Simulation summary

| Compound | Symmetry | System | Theory | Result |
|---|---|---|---|---|
| Ga₂BAlN₃Sb | Pm | at the lattice parameters of Ga₂BAlN₃As | LAK | density of states within about 0.2 eV of the Fermi level 0.037 states/eV per atom |
| Mo₂PtAg | Pmm2 | - | PBEsol | density of states within about 0.2 eV of the Fermi level 0.584 states/eV per atom; mean Fermi velocity 3.805 10⁵ m/s; shear modulus (Hill average) 100.3 GPa; Young's modulus (Hill average) 265.5 GPa; Drude plasma energy (mean over directions) 4.460 eV; resistivity times mean free path, ρλ (mean over directions) 12.38 10⁻¹⁶ Ω m² |
| W₂Ru₃Al₃ | P-6m2 | at the lattice parameters of W₂Ru₃Ir₃ | LDA | density of states within about 0.2 eV of the Fermi level 0.657 states/eV per atom |
| ordered Sn₀.₅Ge₂.₅C | Cmm2 | at 4 GPa | HSE06 | density of states within about 0.2 eV of the Fermi level 0.056 states/eV per atom |